formula & space group & theory & remark & mixing energy relative to Sc$_2$Si$_2$O$_7$ and Sc$_2$Ge$_2$O$_7$ in the Fd-3m structure [meV/atom] \\
\hline
Sc$_4$SiGe$_3$O$_{14}$ & R-3m, #166 & r²SCAN0 & doubtful: it includes the strain energy of another functional's geometry & 1.264 \\
Sc$_4$Si$_3$GeO$_{14}$ & R-3m, #166 & hybrid DFT (HSE06) & doubtful: it includes the strain energy of another functional's geometry & 1.620 \\